1. Ba4HfO6 (R-3c), La substitutional on Ba (La_Ba) (6-fold site), 1 in 16: r2SCAN substitution energy -0.37 eV
2. K4Au7Ge2 (R-3m), Al substitutional on Ge (Al_Ge), 1 in 4: BLYP (remark: doubtful: it includes the strain energy of another functional's geometry) substitution energy -0.95 eV
3. BaCu3InS4 (Ama2), Cd substitutional on In (Cd_In), 1 in 4: HSE06 substitution energy 1.05 eV
4. Mg6ZnAl (C2/m), Ga substituting for Zn, 1 in 4: HSE06 (remark: doubtful: it includes the strain energy of another functional's geometry) substitution energy -0.18 eV
5. Tl2BiAsTe4 (P2/m), Si substitutional on As (Si_As), 1 in 4: LDA substitution energy 0.51 eV
6. KNa2SbCl6 (R3), Pb substitutional on Na (Pb_Na) (site 1 of 2), 1 in 8: LDA (remark: doubtful: it includes the strain energy of another functional's geometry) substitution energy 3.31 eV
7. ScTiIr (P31m), Hf substitutional on Ti (Hf_Ti), 1 in 9: PBEsol substitution energy 0.11 eV
8. CoAl2 (P4/mmm), Si substitutional on Al (Si_Al), 1 in 16: HSE06 substitution energy 0.29 eV
9. D03 Cu3Al, Ge substitutional on Al (Ge_Al), 1 in 8: r2SCAN (remark: doubtful) substitution energy 1.01 eV
10. 1T-HfTe2 (P-3m1), Y substituting for Hf, 1 in 9: rev-vdW-DF2 (remark: doubtful) substitution energy -0.88 eV
11. AgCu6 (R-3), In substituting for Ag, 1 in 4: r2SCAN substitution energy -0.31 eV
12. Zr3O (R-3c), Na substitutional on Zr (Na_Zr), 1 in 24: PET-OMat-S (machine-learned potential) substitution energy 2.04 eV
13. SC16 GaAs, Li substitutional on Ga (Li_Ga), 1 in 32: PET-OMAD-S (machine-learned potential) substitution energy 0.11 eV
14. InGa7Te4S4 (P3m1), I substitutional on Te (I_Te) (site 2 of 4), 1 in 12: PET-OMAD-S+D3(BJ) (machine-learned potential) substitution energy 0.01 eV
15. Ga2SSeTe (Cm), Cl substitutional on S (Cl_S), 1 in 6: HSE06 substitution energy 1.14 eV
16. Pb4Sn3S4Se3 (Cm), Sb substitutional on S (Sb_S) (site 3 of 4), 1 in 12: PBEsol (remark: doubtful) substitution energy 1.89 eV
17. Y2ZnMnO6 (C2/m), Sb substitutional on Mn (Sb_Mn), 1 in 4: HSE06 (remark: doubtful: two programs disagree under PBEsol) substitution energy 1.28 eV
18. Sr4Mg3 (Cmmm), In substitutional on Mg (In_Mg), 1 in 12: TM (remark: doubtful: it includes the strain energy of another functional's geometry) substitution energy -0.67 eV
19. Be4CoAl (F-43m), Ir substituting for Co, 1 in 8: r2SCAN substitution energy -1.61 eV
20. rhombohedral Bi2Te3 (R-3m), Sc substituting for Bi, 1 in 14: rVV10 substitution energy -2.28 eV
21. B1 ScS, O substitutional on S (O_S), 1 in 16: LDA (remark: doubtful: it includes the strain energy of another functional's geometry) substitution energy -1.41 eV
22. HfTi2B4 (Immm), Zr substituting for Ti, 1 in 10: PBEsol substitution energy 0.60 eV
23. D022 VAl3, Hg substitutional on Al (Hg_Al) (site 2 of 2), 1 in 27: LDA (remark: doubtful: it includes the strain energy of another functional's geometry) substitution energy 0.97 eV
24. Ba2Zn4In3Sn (P-4m2), Al substitutional on Zn (Al_Zn) (site 2 of 3), 1 in 16: r2SCAN substitution energy -0.03 eV